Simulation summary

With DFT (PBEsol), we obtain for the V(Al)^× defect (next to 6 Al, 4 Rh and 4 Ru) in RuRh2NiAl4 (P4mm) (32-atom cell, from the pure elements) (remark: doubtful) an energy of formation of 3.97 eV. Calculations on the Al(i)^× defect in In2Al2PAs3 (Amm2) (32-atom cell, from the pure elements) with DFT (PBEsol) yield an energy of formation of 2.96 eV. With HSE06 hybrid DFT, we obtain for a film, in (10-10) orientation, of Ti2NiAl3 (about 9 Å thick (on the ordered crystal's own axes), with Si for the outermost Al) (remark: doubtful) a work function of 3.99 eV. With HSE06 hybrid DFT, we obtain for Ta3W (R-3m) an average DOS within approximately ±0.4 eV of the Fermi level of 0.895 states/eV per atom.